We ran PET-OMAD-S (machine-learned potential) on GaAl5P6 [P3m1] and found that its volume is 20 Å^3/atom.
We ran PET-OMat-S (machine-learned potential) on monoclinic Ta₂Nb₃TiC₆ [Pm, no. 6] and found that its frequency of the lowest Γ-point optical mode (negative values denote imaginary frequencies) is 102.0 cm^-1.